With r2SCAN with spin–orbit coupling, we obtain for CB electrons in CrB-type vanadium monoboride (remark: The undoped crystal's own electrons and holes change the coefficient by 10 μV/K or more up to 10²¹ per cm³ at 300 K, up to 10²¹ at 600 K and up to 10²¹ at 900 K, and the second set's often at heavier doping and lower temperature too. Those values hang on the overlap, and on giving electrons and holes the same relaxation time. r2SCAN can close a real gap. HSE06 gives these bands no gap) a thermopower at 600 K for a doping level of 1e+18 cm⁻³ of -31 uV/K, a thermopower at 600 K for a doping level of 1e+19 cm⁻³ of -31 uV/K, a thermopower at 600 K for a doping level of 1e+20 cm⁻³ of -31 uV/K and a thermopower at 600 K for a doping level of 1e+21 cm⁻³ of -29 uV/K.

With HSE06 with spin–orbit coupling, we obtain for holes in Y2Ti2O5S2 in I4/mmm a thermopower at 600 K for a doping level of 1e+18 cm⁻³ of 607 uV/K, a thermopower at 600 K for a doping level of 1e+19 cm⁻³ of 410 uV/K, a thermopower at 600 K for a doping level of 1e+20 cm⁻³ of 223 uV/K and a thermopower at 600 K for a doping level of 1e+21 cm⁻³ of 107 uV/K.